{"compound": "gas-phase dissociative electron attachment e⁻ + Ru(EtCp)(dmpd) → Ru(dmpd) + EtCp⁻", "system": "dmpd: 2,4-dimethylpentadienyl", "method": "B2GP-PLYP-D3(BJ)//ωB97X-D3(BJ)", "remark": "not checked against measurements", "thermochemical threshold energy at 0 K [eV]": 4.07}
{"compound": "baddeleyite-type hafnium dioxide", "system": "native Hf interstitial, M_tot = 0 μ_B at q = +2, M_tot = 1 μ_B at q = +1", "method": "HISS", "remark": "a lower electronic state was found; such values missed their lab check", "vertical emission energy if radiative (electron capture at charge +2) [eV]": 0.79, "vertical photoionization energy (electron release from charge +1) [eV]": 2.47}
{"compound": "interstitial H near the interface of SiO2 on Si(001) under 1.5% biaxial compression", "system": "0.5 Å into the amorphous SiO2 from interface 1, bonded to 1 Si at charge +1, bonded to 1 Si at charge -1", "method": "HSE06", "remark": "one site in one model; shallow levels aren't counted", "stable charge across the gap of Si [e]": 1}
{"compound": "gas-phase DEA reaction ScH2(NH2) + e⁻ → ScH(NH2)⁻ + H", "method": "r²SCAN-D4//ωB97X-D3(BJ)", "remark": "not checked against measurements", "thermochemical threshold energy at 0 K [eV]": 2.38}
{"compound": "Si (elemental silicon)", "system": "Sn–H complex (Sn_Si–H_i), M_tot = 1 μ_B at q = 0, M_tot = 0 μ_B at q = -1", "method": "HISS", "remark": "one charge is never the lowest (negative U); such values missed their lab check", "emission width at 0 K (electron capture at charge 0) [eV]": 0.13, "emission width at 0 K (hole capture at charge -1) [eV]": 0.11}
{"compound": "bixbyite indium sesquioxide", "space_group": "Ia-3", "system": "W–O complex (W_In–O_i), +1 charge state, on the indium site with 6 oxygen neighbors between 2.13 and 2.23 Å", "method": "r2SCAN", "remark": "such values missed their lab check", "initial-state O 1s binding-energy shift from the perfect crystal (one atom 4.0 Å from the defect's centre) [eV]": 0.51}
{"compound": "Cu_Ir in IrSi(011) (Si-terminated, site depth 0.8 Å)", "system": "b < a < c setting", "method": "RPBE on rescaled rev-vdW-DF2 geometries", "remark": "the same calculation in rev-vdW-DF2 missed its lab check on pure metals", "substitution energy (Cu taken from solid Cu, Ir returned to solid Ir) [eV]": 0.54, "segregation energy (from the like site 3.5 Å deep, negative if this site is favored) [eV]": -0.17}
{"compound": "amorphous In-Zn-O with In:Zn = 5:1", "system": "In atom (neighbours O at 2.08, 2.10, 2.17, 2.21 and 2.22 Å; nearest metal Zn at 2.92 Å; 1.98 Å from the defect) at an O vacancy (charge +1; the missing O was bonded to 3 In; nearest metals In at 2.0 Å, In at 2.0 Å, In at 2.3 Å, Zn at 3.4 Å and Zn at 3.5 Å)", "method": "LAK on r²SCAN geometries", "remark": "not checked against measurements; a learned potential made the glass; it may ionize in a larger cell; the isotropic part lacks core polarization; this form is never the stable one in HSE06", "isotropic ¹¹⁵In hyperfine coupling [MHz]": 191, "principal ¹¹⁵In hyperfine value (smallest in size) [MHz]": 178, "principal ¹¹⁵In hyperfine value (middle in size) [MHz]": 179, "principal ¹¹⁵In hyperfine value (largest in size) [MHz]": 215}
{"compound": "an adlayer of Cp on Ni/Si-terminated NiSi(010) (axes b < a < c)", "system": "1.16 nm² cell", "method": "optB88-vdW//rev-vdW-DF2", "remark": "not checked against measurements", "mean formation energy per adsorbate (0.9 per nm², against CH4(g) and H2(g)) [eV]": 4.25, "mean formation energy per adsorbate (1.7 per nm², against CH4(g) and H2(g)) [eV]": 4.41, "mean formation energy per adsorbate (2.6 per nm², against CH4(g) and H2(g)) [eV]": 4.53, "mean formation energy per adsorbate (3.5 per nm², against CH4(g) and H2(g)) [eV]": 4.77}
{"compound": "Ru", "space_group": "P63/mmc", "system": "kink in the close-packed steps (A and B in turn) on the (0001) surface, unreconstructed, from the vicinal (-1 4 -3 25) surface with kinks 9.4 Å apart and terraces 8.3 Å wide, mean of the A and B steps", "method": "PBEsol", "lowering of the kink energy by relaxation [meV]": 19, "number of missing neighbours per kink (within 3.15 Å, beyond the straight step's)": 1}
{"compound": "neutral Na atom interacting with a neutral Sn atom in vacuum", "system": "lowest state found, referenced to the free atoms", "method": "scalar-relativistic Hartree-Fock", "remark": "not checked against measurements", "interaction energy (1.2 Å apart) [eV]": 41.52, "interaction energy (1.3 Å apart) [eV]": 27.85, "interaction energy (1.4 Å apart) [eV]": 19.20, "interaction energy (1.5 Å apart) [eV]": 13.55, "interaction energy (1.6 Å apart) [eV]": 9.701, "interaction energy (1.8 Å apart) [eV]": 4.959}
{"compound": "first transition state (TS1) along the pathway by which HF breaks the Ga–P bond of Ga(OH)2(H2O)-PH2 (a cluster representing GaP) in water", "system": "4 further explicit waters, etchant at 1 mol/L, a path on which the metal first binds the new group; at this point: H transfer", "method": "ωB97M-V/SMD//B3LYP-D4", "Ga-P Wiberg bond order (bond to the leaving group)": 0.77, "intrinsic atomic orbital charge on the central Ga [e]": 1.19, "intrinsic atomic orbital charge on the leaving P [e]": 0.03}
{"compound": "non-crystalline Ga2O3", "system": "Ga atom (bonded to 4 O at 1.81 to 1.86 Å) (the lower in coupling of 2 such), quenched structure 4, no defects", "method": "LAK on r²SCAN geometries", "remark": "such values missed their lab check; a learned potential made the glass", "quadrupole coupling C_Q of ⁷¹Ga [MHz]": 7.5}
{"compound": "amorphous In-Ga-O with In:Ga = 1:1", "system": "O atom (bonded to 3 Ga; 2.58 Å from the defect) at an O vacancy (charge 0; the missing O was bonded to 1 In and 2 Ga; nearest metals Ga at 1.6 Å, In at 1.6 Å, Ga at 2.7 Å, Ga at 3.0 Å and In at 3.2 Å)", "method": "r2SCAN", "remark": "not checked against measurements; a learned potential made the glass; with the core hole its sign may differ", "initial-state O 1s binding-energy shift (relative to its element's mean in the defect-free film) [eV]": -0.04, "initial-state O 1s binding-energy shift (relative to the same atom without the defect) [eV]": 0.20}
{"compound": "gas-phase reaction Nb(O)H2⁻ → Nb(O)H + H⁻", "method": "ωB97M-V//ωB97X-D3(BJ)", "remark": "not checked against measurements", "dissociation energy at 0 K [eV]": 3.68}
{"compound": "the sublimation In2(C2H6NO)2(Me)4(s) → In2(C2H6NO)2(Me)4(g) (C2H6NO has SMILES CN(C)[O-])", "system": "molecular crystal, space group P21/c, 2 formula units per primitive cell, hypothetical packing copied from the Ga analogue", "method": "rev-vdW-DF2", "remark": "this method missed its lab check on differences between like compounds; probably too high, as the crystal has no thermal expansion or disorder; the real compound may be bridged, and far less volatile", "sublimation entropy at 298 K and 1 bar [J/(mol K)]": 233}
{"compound": "α-quartz silicon(IV) oxide", "system": "N–Cu complex (N_O–Cu_i), charge -1, spin 1/2, about C1 symmetry, nucleus: Si with 4 O at 1.65 to 1.74 Å and 1 Cu at 2.31 Å, 2.31 Å from the atom with the most spin", "method": "HSE06", "remark": "this charge is never the stable one; the isotropic part lacks core polarization", "isotropic ²⁹Si hyperfine coupling a [MHz]": -388, "axial ²⁹Si hyperfine coupling b (A∥ = a + 2b) [MHz]": -25.1}
{"compound": "gas-phase dissociation GeHMeCl⁻ → GeMeCl + H⁻", "method": "ωB97M-V//ωB97X-D3(BJ)", "remark": "not checked against measurements", "dissociation energy at 0 K [eV]": 3.16}
{"compound": "aqueous cleavage of the Si-N bond of SiF3-N(SiH3)2 (a cluster model of silicon nitride) by water (helped by NH4⁺)", "system": "3 additional explicit H₂O, etchant at 1 mol L⁻¹, associative reaction path", "method": "LC-ωPBE-D3(BJ)/SMD//B3LYP-D4", "remark": "this method missed its lab check; the change with temperature is unreliable; ωB97M-V's Si-N barriers are far below those from measured etch rates", "log10 of the Eyring rate per bond in s⁻¹ (80 °C, 1 mol/L of etchant)": 5.1}
{"compound": "bare NiAl(110) surface", "system": "Ti atom (in I3Ti; bonded to 3 I, and to Ni of the surface) of reacted TiI4 (split into I3Ti (on Ni) and I (on Al and Ni)), θ = 1.08 nm⁻²", "method": "RPBE ΔSCF on r²SCAN+rVV10 geometries", "remark": "its lab check passed, but had no case like this; its calibration, in a metal, may not carry over; other products may be lower; less sure for a transition metal in a compound", "core-level Ti 2p3/2 binding energy (from the Fermi level, calibrated to one measured line) [eV]": 454.82}
{"compound": "the gas-phase reaction Mn(acac)2 → Mn(acac) + acac", "system": "acac: acetylacetonato", "method": "PBE0-D3(BJ)", "remark": "not checked against measurements", "bond dissociation enthalpy at 298 K [kJ/mol]": 431.8, "reaction entropy at 298 K and 1 bar [J/(mol K)]": 204}
{"compound": "Ge (germanium)", "system": "B–P complex (B_Ge–P_Ge), at the measured lattice, charge 0, atom: Ge with 1 P at 2.45 Å and 3 Ge at 2.46 to 2.49 Å, 2.4 Å from the defect", "method": "r2SCAN", "Bader charge of Ge (ground state) [e]": 0.15, "change in the Bader charge of Ge (from the perfect crystal) [e]": 0.15}
{"compound": "β-trisilicon tetranitride", "system": "substitutional Sb on the Si site, charge -1, atom: N with 2 Si at 1.62 Å, 1.8 Å from the defect", "method": "r²SCAN ΔSCF", "remark": "such values missed their lab check", "core-level N 1s binding-energy shift (relative to the same site in the perfect crystal) [eV]": -3.06, "core-level N 1s binding-energy shift (relative to the mean over N's sites in the perfect crystal) [eV]": -3.36, "initial-state part of the N 1s shift (relative to the same site in the perfect crystal) [eV]": -2.89, "final-state (screening) part of the N 1s shift (relative to the same site in the perfect crystal) [eV]": -0.17}
{"compound": "reaction Al(MeCp)(CH3)* → Al(CH3)* + (MeCp)* on Al/Sc-terminated Al3Sc(111)", "method": "RPBE//rev-vdW-DF2", "remark": "this method puts whole depositions too far uphill", "reaction energy (each species adsorbed separately) [eV]": -0.92}